DFT results

crystal, space group, method, reflectivity at 450 nm [%], reflectivity at 550 nm [%], reflectivity at 633 nm [%], reflectivity at 650 nm [%]
tetragonal TmCoIn5, P4/mmm, r2SCAN, 62, 66, 59, 58
tetragonal ScFeRu2C, P4/mmm, r2SCAN, 48, 53, 51, 52
La2Ag2In3, Cmcm, r2SCAN, 48, 55, 56, 56
tetragonal Ti4CoGe, P4/mcc, r2SCAN, 51, 50, 51, 52
BaRh6As4, P-6m2, r2SCAN, 52, 55, 51, 52
hexagonal Mg3PtAl3Sn2, P-62m, r2SCAN, 63, 62, 65, 65
rhombohedral Sc4PdCu2Ag, R-3m, r2SCAN, 28, 37, 52, 54
monoclinic Ba4Rh3C5, C2/m, r2SCAN, 37, 39, 34, 33
tetragonal Zr2CoRu, P4/mmm, r2SCAN, 51, 49, 47, 48
hexagonal Ti6InSb2, P-62m, r2SCAN, 52, 48, 50, 52
tetragonal NiZnGe, P4/nmm, r2SCAN, 43, 49, 46, 47
Pd6PtCu5, Cmmm, r2SCAN, 57, 64, 68, 69
orthorhombic MgAg3Ga2, Cmmm, r2SCAN, 70, 72, 75, 76
orthorhombic La3TeO7, Cmcm, r2SCAN, 18, 14, 13, 13
Y5Ni2Te2, Cmcm, r2SCAN+rVV10, 36, 39, 42, 42
orthorhombic V2Ru3Pt3, Pmmm, r2SCAN, 72, 71, 69, 69